With HSE06, we obtain for LiCdSiO3(OH) [P21] a calculated minimum direct band gap of 5.12 eV.
Calculations on KNaMgGeO4 [I-4] with HSE06 yield a calculated minimum direct band gap of 5.38 eV, a mass per unit volume of 3.26 g/cm3 and a formation energy with respect to competing phases of 16 meV atom⁻¹.
Calculations on MgZnS2 [R3m] with HSE06 yield a calculated minimum direct band gap of 3.58 eV and a mass per unit volume of 2.99 g/cm3.
With HSE06, we obtain for Be13C5N2 [Amm2] a calculated minimum direct band gap of 1.91 eV.
Calculations on Sr2C2O [Pnma] with r²SCAN yield a calculated minimum direct band gap of 2.89 eV.
Calculations on ZnSeO4 [I-4] with HSE06 yield a calculated minimum direct band gap of 5.75 eV and a calculated band gap with SOC of 5.27 eV.
Calculations on Rb3GdSc2O6 [I-42d] with HSE06 yield a calculated minimum direct band gap of 4.71 eV and a calculated band gap with SOC of 4.65 eV.
With HSE06, we obtain for Ge2MoN4 [P63/mmc] a calculated minimum direct band gap of 2.04 eV and a calculated band gap with SOC of 1.25 eV.